Simulation summary

a-HfO₂ (F coverage: 6.7 nm⁻²), MoCl5 adsorbed on a full inhibitor layer of (dimethylamino)trimethylsilane (bound by SiMe3(NMe2) + F* → C2H6N* + SiC3H9F; 2.5 per nm²), less one molecule per cell,, supercell area of 1.19 nm²; r²SCAN+rVV10 (remark: one patch of a glass that a learned potential made; the slab has a lower form); shortest chlorine–hafnium distance, from the molecule to the surface: 2.63 Å; shortest molybdenum–oxygen distance, from the molecule to the surface: 1.91 Å; height of the precursor's Mo relative to the undisturbed layer's topmost non-H atom: -0.2 Å; net Bader charge of the adsorbed molecule: -0.28 e